Interstitial hydrogen ($\mathrm{H_{i}}$) in KBa$_{3}$N$_{3}$Te$_{3}$ (P2/m, no. 10) was studied in the study of a defect (r²SCAN, against HSE06's band edges), where its defect's formation energy in mid-gap, under the growth that favours it equals 1.96 eV and its formation energy of interstitial H⁺ at the valence-band top equals 0.73 eV. Within DFT-r2SCAN, Hf$_{2}$KN$_{3}$ (P$\bar{3}$m1, no. 164) is found to have a formation energy of -1.61 eV/atom. Within our DFT code (PBEsol), Si: the Si(001) surface with 1 Hf, 1 N and 1 H added, and 1 Si removed, structure b46453 is found to have an energy from the start of 0.09 eV. Within HSE06+D3, B2TeSe (P-3m1) is found to have a calculated band gap of 2.11 eV. Within DFT-HSE06, RbSiHSe (C2/m, no. 12) is found to have a calculated least direct gap of 1.63 eV. GaAs doped to 10^18.35 cm⁻³ with beryllium, grown at 575 °C in 10^−0.5 bar of hydrogen with the anion chemical potential a fraction 0.65 of the way from the anion-poor to the anion-rich limit, and subsequently annealed at 575 °C was studied in VASP (PBEsol), where its log10 of the holes per cm³ equals 18.35, its acceptor level equals 0.0202 eV, its log10 of the compensating charge per cm³ equals 12.49, its log10 of the solubility per cm³ equals 20.62 and its supersaturation equals -0.834 eV. aluminum-doped 4H-SiC with a doping concentration of 10^20.7 cm⁻³, grown at 1900 °C and anion share 1 was studied in VASP (PBEsol with hybrid band edges), where its log10 of the holes per cm³ equals 18.15, its log10 of the compensating charge per cm³ equals 19.43 and its supersaturation equals 0.504 eV. Within r²SCAN+rVV10, Tl$_{5}$P$_{3}$O$_{10}$ (C2, no. 5) is found to have a formation energy of -1.85 eV/atom. Within r²SCAN+rVV10, AlSbO$_{4}$ (P2$_{1}$2$_{1}$2, no. 18) is found to have a net magnetic moment of 0.00 μB/atom. PKU-5 (Al4B6O15) was studied in DD-r²SCANH, where its excess of the least direct gap over the band gap by DD-r2SCANH equals 0.19 eV. PtRbCsGe (R3m, no. 160) was studied in r²SCAN+rVV10, where its formation energy equals -0.24 eV/atom. Within DFT-r2SCAN, BiPO$_{4}$ (I4$_{1}$/amd, no. 141) is found to have a density of 6.43 g/cm³, an energy above competing phases of 31 meV/atom and a cohesive energy of 4.90 eV/atom. In the lab, BiPO4 (P21/m) shows a density of 6.323 g/cm³. Within r²SCAN+rVV10, ordered Rb0.5Na0.5Li2Sb (R-3m, #166) is found to have a density of 3.27 g/cm³, an energy above competing phases of 36 meV/atom and a cohesive energy of 2.41 eV/atom. Within r²SCAN+rVV10, the (010) face of V$_{2}$BN (Cmcm, no. 63) is found to have a work function of 3.55 eV. Within r²SCAN+rVV10, the (110) face of Ba$_{3}$Li$_{4}$As$_{4}$ (Immm, no. 71) (another termination) (remark: may be polar) is found to have a surface energy of 0.94 J/m2. Within the learned potential PET-MAD (on structures that it relaxed and DFT didn't), GaMg$_{2}$SbO$_{6}$ (R3, no. 146) (ion: Cu, by: interstitial) is found to have a migration barrier for interstitial Cu, by a learned potential of 0.80 eV and a migration barrier for interstitial Cu in all three directions, by a learned potential of 1.97 eV.